compound & symmetry & system & method & calculated band gap [eV] \\
\hline
Rh₅Cr(101̄0) surface & P6̄2m & 8.0 Å slab & HSE12s & 0.00 \\
ScLi₂KSb₂ & C2/m & - & hybrid DFT (HSE06) & 0.82 \\